C2In2Ti3Zr3 (Pmmm) was studied in DFT (PBEsol) (remark: doubtful: it includes the strain energy of another functional's geometry), where its energy per atom referenced to the P-4m2 atomic arrangement equals -30.08 meV atom⁻¹.
Within DFT-LDA, Mo2SSe3 (P-3m1) (P-3m1-ordered, unlike-pair fraction 20%) (remark: doubtful: it includes the strain energy of another functional's geometry) is found to have an energy per atom referenced to the P3m1 atomic arrangement of 1.158 meV atom⁻¹.